Calculated properties

* amorphous indium gallium zinc oxide with an atomic ratio of In:Ga:Zn = 1:4:1, O atom (neighbours Ga at 1.84 Å (which has 4 O), Ga at 1.87 Å (4 O), Ga at 2.04 Å (6 O)), defect-free, melt-quenched sample 3: LAK ΔSCF on r2SCAN geometries (remark: not checked against measurements; a learned potential made the glass) O 1s core-level shift (CLS) from the mean O binding energy in the pristine film 0.00 eV
* amorphous Al2O3 on amorphous In3GaZn2O8, O atom (bonded to 1 H at 1.00 Å and 2 Al at 1.80 to 1.83 Å; bonded to the added H; 2.0 Å into the amorphous Al2O3 from the interface) at an O vacancy with added 2 H (charge +4; 0.3 Å into the amorphous In3GaZn2O8 from the interface) in a stack: r2SCAN ΔSCF on HSE06 geometries (remark: atoms' shifts narrowly missed their lab check; one small model of the interface; includes a wider rearrangement of the stack; an unsure alignment; the passivant doesn't stay bonded at the defect; a lower structure may be missing) E_B − ⟨E_B⟩ for O 1s (average taken inside the amorphous Al2O3 without the defect) 2.35 eV
* Si(110)–SiO2 interface, O atom (bonded to 1 Si at 1.60 Å and 1 Sb at 1.94 Å with an angle of 149°; bonded to the added Sb; 1.9 Å into the amorphous SiO2 from the interface) at a Si dangling bond (backed by two O and one Si) with Sb in place of the Si (charge 0; 1.7 Å into the amorphous SiO2 from the interface) in a stack: HSE06 ΔSCF (remark: atoms' shifts narrowly missed their lab check; one small model of the interface) change in the same atom's O 1s binding energy on introducing the defect -0.96 eV
* amorphous indium gallium zinc oxide with an atomic ratio of In:Ga:Zn = 1:3:6, O atom (neighbours Ga at 1.80 Å (which has 4 O), Zn at 1.90 Å (4 O), Zn at 1.97 Å (5 O); 3.32 Å from the defect) at an O vacancy holding one H (charge +1; as H on metal; the missing O was bonded to 1 Ga and 3 Zn; nearest metals Zn at 1.6 Å, Ga at 2.3 Å, Zn at 2.5 Å, Ga at 3.0 Å and Zn at 3.2 Å): LAK ΔSCF on r2SCAN geometries (remark: not checked against measurements; a learned potential made the glass; without the cell's charged background, about 0.2 eV higher per unit of positive charge) O 1s core-level shift (CLS) from the mean O binding energy in the pristine film -0.04 eV
* (001)-oriented monoclinic HfO2 between two (111)-oriented TiN electrodes, O atom (bonded to 3 Hf at 2.01 to 2.12 Å; 2.4 Å from the defect's centre; 3.2 Å into the monoclinic HfO2(001) from the electrode's outer plane) at interstitial H (0.9 Å outside the electrode's outer plane) in a stack: PBEsol ΔSCF on r2SCAN geometries (remark: atoms' shifts narrowly missed their lab check; one small model of the interface) change in the same atom's O 1s binding energy on introducing the defect -0.02 eV, contribution of initial-state effects to the oxygen 1s XPS shift compared with the same atom without the defect -0.02 eV, O 1s chemical shift due to final-state effects, relative to the same atom in the defect-free system 0.00 eV
* amorphous indium gallium zinc oxide with an atomic ratio of In:Ga:Zn = 4:1:1, O atom (neighbours Ga at 1.86 Å (which has 4 O), Zn at 2.02 Å (4 O), In at 2.24 Å (5 O), In at 2.43 Å (6 O); 2.14 Å from the defect) at an O vacancy (charge +2; the missing O was bonded to 2 In and 1 Ga; nearest metals In at 2.0 Å, Ga at 2.1 Å, In at 2.7 Å, Zn at 3.1 Å and Ga at 3.1 Å): HSE06 ΔSCF on r2SCAN geometries (remark: not checked against measurements; a learned potential made the glass; without the cell's charged background, about 0.2 eV higher per unit of positive charge) O 1s core-level shift (CLS) from the mean O binding energy in the pristine film 0.69 eV
* amorphous In-Ga-O with In:Ga = 1:5, O atom (neighbours Ga at 1.81 Å (which has 4 O), Ga at 1.82 Å (4 O), In at 2.13 Å (6 O)), defect-free, melt-quenched sample 4: r2SCAN ΔSCF (remark: not checked against measurements; a learned potential made the glass) O 1s core-level shift (CLS) from the mean O binding energy in the pristine film -0.09 eV
* La-doped HfO2/SiO2 on Si(001), added O atom (bonded to 1 H at 0.96 Å and 1 Si at 1.63 Å with an angle of 123°; 0.9 Å into the amorphous SiO2 from the Si/SiO2 interface at the channel's lower face) at a Si dangling bond (backed by two Si and one O) with added OH (charge 0; 0.7 Å into the amorphous SiO2 from the Si/SiO2 interface at the channel's lower face) in a stack: HSE06 ΔSCF (remark: atoms' shifts narrowly missed their lab check; one small model of the interface) O 1s core-level shift (CLS) referenced to the mean binding energy within the a-SiO2 on the channel's upper side in the absence of the defect -0.53 eV
* hydroxylated α-cristobalite SiO2(101) (single silanols, 4.9 OH/nm²), O atom (in C6H15O6Si; bonded to H and O; accepting an H bond from O, donating an H bond to O) of the adsorbed product of the step O-Si(OEt)3* + O3 → O-Si(OEt)2(OCHMe-OOOH)* (earlier: Si(OEt)4 binds at O-H and loses OEt as EtOH), adsorption density 0.61 nm⁻²: r2SCAN ΔSCF on r2SCAN+rVV10 geometries (remark: not checked against measurements; the product may have lower forms; less sure, as electrons probably drifted into a level that the hole pulls down) O 1s core-level shift (CLS) from O bonded to O in the free O3 molecule -1.59 eV, O 1s binding-energy shift due to final-state effects (relative to O bonded to O in O3 gas) -1.25 eV
* rutile TiO2, Pt substitutional on Ti (PtTi), charge 0, atom: O with 2 Ti at 1.95 to 1.96 Å and 1 Pt at 1.98 Å, 2.0 Å from the defect: HSE06 ΔSCF on r2SCAN geometries (remark: such values missed their lab check) binding-energy shift of the O 1s photoemission peak from its position in the defect-free material 0.33 eV
* clean β-Si3N4(0001) surface, O atom (bonded to C, and to Si of the surface; accepting an H bond from O) of intact adsorbed hexafluoroacetylacetone (enol), adsorption density 0.67 nm⁻²: HSE06 ΔSCF on r2SCAN+rVV10 geometries (remark: not checked against measurements; the surface is metastable, as it has a lower form; at best metastable, as a reacted form is lower) core-level O 1s binding-energy shift relative to O bonded to C in gaseous Hhfac -0.75 eV
* amorphous In-Zn-O with In:Zn = 5:1, O atom (of a hydroxyl; neighbours In at 2.05 Å (which has 4 O), In at 2.18 Å (6 O); H at 0.978 Å; 0.98 Å from the defect) at interstitial H (charge -1; as a hydroxyl; nearest metals In at 2.7 Å, In at 2.7 Å, In at 2.9 Å, In at 3.3 Å and In at 3.3 Å): HSE06 ΔSCF on r2SCAN geometries (remark: a learned potential made the glass; metals trap two of the electrons, and in HSE06 such forms are almost never as stable as charge +1; includes a lasting rearrangement of the glass; without the cell's charged background, about 0.2 eV higher per unit of positive charge) O 1s core-level shift (CLS) from the mean O binding energy in the pristine film 1.59 eV